Simulation summary

PBEsol ΔSCF on r²SCAN+rVV10 geometries run on adsorbate-free Mo (110) facet, S atom (bonded to 4 Mo of the surface) of reacted SO2 (split into 2 × O (on Mo) and S (on Mo)), surface concentration Γ = 0.89 nm⁻² (remark: other products may be lower) finished: S 2p3/2 core-level binding energy relative to EF (calibrated against one experimental peak) = 161.72 eV
PBEsol ΔSCF on r²SCAN+rVV10 geometries run on hydroxylated monoclinic HfO2(-111), with 2.3 terminal OH and 2.3 bridging OH per nm², S atom (bonded to 3 F, and to O of the surface) of intact adsorbed SF4, coverage 0.76 per nm² (remark: its lab check passed, but had no case like this; partly dissociated, with a bond stretched by over 18%; at best metastable, as a reacted form is lower; less sure, as electrons probably drifted into a level that the hole pulls down; functionals disagree widely) finished: S 2p3/2 core-level binding energy (CLBE, from the surface's pre-adsorption vacuum level, aligned to one measured peak) = 174.80 eV
PBEsol ΔSCF on r²SCAN+rVV10 geometries run on clean monoclinic ZrO2(-111) surface, S atom (bonded to 2 H, and to Zr of the surface; donating an H bond to O) of intact adsorbed H2S, surface concentration Γ = 0.75 nm⁻² (remark: its lab check passed, but had no case like this; at best metastable, as a reacted form is lower) finished: S 2p3/2 core-level binding energy (CLBE, from the surface's pre-adsorption vacuum level, aligned to one measured peak) = 168.72 eV